Calculated properties

SiO2 (amorphous, dried, strained and exposed Si, free OH: 1.4/nm²), Sn atom (bonded to 4 N, and to O of the surface) of intact adsorbed Sn(NMe2)4, 0.69 nm⁻² coverage; r2SCAN on r2SCAN+rVV10 geometries (remark: one small patch, and a learned potential made the glass; the surface is metastable, as it has a lower form); Bader effective charge of tin in the ground state 2.17 e; net Bader charge of the core-ionized tin atom, core-hole charge included 2.35 e; number of electrons gained by the adsorbate on core-hole formation from Bader analysis, which overestimates the charge transfer 0.19